Simulation summary

With r²SCAN, we obtain for rhombohedral Sr$_3$Pt$_7$Al$_2$ in R$\bar{3}$m a mean Bader basin volume (Sr) of 17.3 Å³, a mean Bader basin volume (Pt) of 23.9 Å³ and a mean Bader basin volume (Al) of 5.6 Å³.
Calculations on orthorhombic BaLa$_2$S$_4$ in Pnma with r²SCAN+rVV10 yield a mean Bader basin volume (Ba) of 26.5 Å³, a mean Bader basin volume (La) of 21.3 Å³ and a mean Bader basin volume (S) of 31.2 Å³.